Computed values

We ran ωB97M-V//r2SCAN+rVV10 on bis(ethylcyclopentadienyl)ruthenium adsorbed on a full inhibitor layer of butanal (bound by butanal + H* → C4H9O*; 3.0 per nm²), less one molecule per cell, on hydroxylated (-111) surface of monoclinic ZrO2, with 4.5 bridging OH groups per nm² (1.33 nm² cell) (remark: not checked against measurements) and found that its molecular adsorption energy (negative if bound) is -1.32 eV.
We ran r2SCAN+rVV10 on (cyclopentadienyl)tris(dimethylamido)hafnium adsorbed on F/NH-terminated amorphous Si3N4 (4.3 F nm⁻², 4.3 NH nm⁻²) (1.16 nm² cell) (remark: not checked against measurements; one patch of a glass that a learned potential made; the adsorbed molecule has a nearly broken bond; the slab has a lower form) and found that its molecular adsorption energy (negative if bound) is -1.12 eV.
When tricarbonyl(1,3-cyclohexadiene)ruthenium adsorbed on a full inhibitor layer of acetic acid (bound by AcOH → C2H3O2* + ½ H2; 7.6 per nm²), less one molecule per cell, on bare Ru(0001) (1.57 nm² cell) is calculated with optB88-vdW//r2SCAN+rVV10 (remark: not checked against measurements), the molecular adsorption energy (negative if bound) is -0.63 eV.
We ran rev-vdW-DF2//r2SCAN+rVV10 on tricarbonyl(cycloheptatriene)molybdenum adsorbed on a full inhibitor layer of aniline (bound by aniline + OH* → C6H6N* + H2O; 4.5 per nm²), less one molecule per cell, on amorphous Al2O3 with 7.2 OH per nm² (1.11 nm² cell) (remark: not checked against measurements; one patch of a glass that a learned potential made; the slab has a lower form) and found that its molecular adsorption energy (negative if bound) is -0.61 eV.
We ran r2SCAN+rVV10 on tricarbonyl(2,3-dimethylbutadiene)ruthenium adsorbed on a full inhibitor layer of butanal (bound by butanal → C4H7O* + ½ H2; 5.6 per nm²) on bare TiN(100) (1.78 nm² cell) (remark: not checked against measurements) and found that its molecular adsorption energy (negative if bound) is -0.61 eV.
When HfCl4 adsorbed on a full inhibitor layer of (dimethylamino)trimethylsilane (bound by SiMe3(NMe2) → SiC3H9* + C2H6N*; 0.8 per nm²) on unpassivated a-HfO2 slab without adsorbates (1.19 nm² cell) is calculated with ωB97M-V//r2SCAN+rVV10 (remark: not checked against measurements; one patch of a glass that a learned potential made), the molecular adsorption energy (negative if bound) is -3.45 eV.
We ran optB88-vdW//r2SCAN+rVV10 on H2O adsorbed on a full inhibitor layer of benzotriazole (bound by benzotriazole → C6H4N3* + ½ H2; 4.7 per nm²) on bare copper(111) (1.48 nm² cell) (remark: r2SCAN+rVV10 missed its lab check on layers' densities and losses; includes a rearrangement of the surface) and found that its molecular adsorption energy (negative if bound) is -0.37 eV.
When tetrakis(dimethylamido)zirconium adsorbed on bare molybdenum(110) (1.12 nm² cell) is calculated with rev-vdW-DF2//r2SCAN+rVV10 (remark: this method missed its lab check on desorption; crowded by its periodic images), the molecular adsorption energy (negative if bound) is -3.40 eV.
We ran rev-vdW-DF2//r2SCAN+rVV10 on pentakis(dimethylamido)tantalum adsorbed on a full inhibitor layer of (dimethylamino)trimethylsilane (bound by SiMe3(NMe2) + H* → SiC3H9* + C2H7N; 0.7 per nm²) on methylated a-SiO2 (SiOCH model) with 2.8 Si-CH3 and 1.4 OH per nm² (1.45 nm² cell) (remark: not checked against measurements; one patch of a glass that a learned potential made; the slab may have a lower form) and found that its molecular adsorption energy (negative if bound) is -0.69 eV.
We ran optB88-vdW//r2SCAN+rVV10 on tetrakis(ethylmethylamido)hafnium adsorbed on a full inhibitor layer of ethanol (bound by EtOH → C2H5O* + ½ H2; 6.7 per nm²), less one molecule per cell, on bare tungsten(110) (1.48 nm² cell) (remark: not checked against measurements; the reference layer relaxed to a lower form) and found that its molecular adsorption energy (negative if bound) is -1.06 eV.
When HfCl4 adsorbed on a full inhibitor layer of ethanol (bound by EtOH + OH* → C2H5O* + H2O; 5.6 per nm²), less one molecule per cell, on Cu2O(100) surface bearing 5.6 bridging OH groups per nm², representing the native oxide of copper (1.43 nm² cell) is calculated with r2SCAN+rVV10 (remark: not checked against measurements), the molecular adsorption energy (negative if bound) is -1.01 eV.